Computed values

| Compound | Symmetry | System | Theory | Result |
|---|---|---|---|---|
| Ta2WGe2 | P4/mbm | - | HSEsol | mean density of states in a window of roughly ±0.2 eV centred on EF 0.394 states/eV per atom |
| TiIrCuAl5 | P3m1 | - | LDA | mean density of states in a window of roughly ±0.2 eV centred on EF 0.394 states/eV per atom |
| Sc4RhNi2Zn | R-3m | - | LDA | mean density of states in a window of roughly ±0.2 eV centred on EF 0.663 states/eV per atom |
| NiGaGe2O6 | R3 | at the lattice parameters of NiGaPb2O6 | PBEsol | mean density of states in a window of roughly ±0.2 eV centred on EF 0.329 states/eV per atom; spin polarisation near the Fermi level -53.92 %; maximum site-projected spin moment 1.449 Bohr magnetons |